Calculated properties

olivine lithium iron(II) arsenate by r2SCAN+U → formation energy -1.79 eV per atom